Simulation summary

PBEsol predicts that Ge3SSe2 (space group Immm) has a softest optical mode frequency at q = 0 (negative if unstable) of -100.8 cm^-1.